Computed values

Compound	Space group	Case	Method	Surface energy [J/m2]
Nb2O2F3	C2/c	(100) surface	DFT (r2SCAN)	0.7